1. La4Y2O9 (lanthanum yttrium oxide) [P21/c, No. 14]: HSE06 calculated band gap 5.90 eV
2. Er3RhB4 [P-6m2]: r²SCAN ρ 9.88 g cm⁻³, E_hull (compound itself excluded from the hull) 134 meV atom⁻¹, electronic density of states at the Fermi level N(EF) 0.37 per eV per atom
3. Zr3WReOsSi3 [Pm, No. 6], (11-2) face: r²SCAN surface energy σ 2.49 J/m^2
4. Rb2Ga7Te (rubidium gallium telluride) [R-3m, No. 166]: r2SCAN+rVV10 volume 28.9 A^3/atom
5. CuHf4S8 (copper hafnium sulfide) [Pmma, No. 51]: r²SCAN volume 21.2 A^3/atom
6. GdZr6WO16 (gadolinium zirconium tungsten oxide) [I-4m2, No. 119]: r²SCAN volume 11.3 A^3/atom
7. Lu3Hf2TiC4 [P-3m1]: r²SCAN enthalpy of formation -0.73 eV/atom
8. Na2Mg5HfTa4Ru4 [P4mm, No. 99]: PBEsol modulus of elasticity in shear 35 GPa, Young's modulus (Y) 89 GPa
9. LuScZrWRu4 [R3m, No. 160], (01-18) face: r²SCAN surface energy σ 2.23 J/m^2
10. Mo3S4 (molybdenum sulfide) [R-3, No. 148], (10-11) face, slab: large: BEEF-vdW, on RPBE's structures BEEF-vdW hydrogen adsorption energy E_ads 0.18 eV
11. ScTi4N5 [Immm]: r²SCAN calculated band gap 0.00 eV
12. Ti-Fe-Ir compound TiFeIr2 [Fm-3m, No. 225]: r²SCAN volume 14.1 A^3/atom